Simulation summary

ScCo6Ge4Si2 [P6/mmm]
functional: DFT (r2SCAN)
a-axis length: 4.957 Å
c: 7.594 Å
mass density: 7.658 g/cm3
mean nearest-neighbour distance: 2.376 Å
minimum interatomic distance: 2.333 Å

Pd1 Ru1 Si2 Y1 [I4̄m2, no. 119]
functional: DFT (r2SCAN)
a-axis length: 4.058 Å
c: 10.04 Å

Cu1 Sb1 Se3 Sn1 [P2₁/m, no. 11]
functional: DFT (PBEsol)
a-axis length: 8.245 Å
b-axis lattice constant: 3.992 Å
c: 8.829 Å
mass density: 6.290 g/cm3
mean nearest-neighbour distance: 2.665 Å
angle β between the conventional lattice vectors a and c: 100.7 degrees

KInH [R-3m], Ba substituting for K, 1 in 8
functional: DFT (r2SCAN)
a-axis length: 5.155 Å
mean dopant-site bond length (CN = 4): 2.841 Å
relative variation of the volume per atom: 1.109 %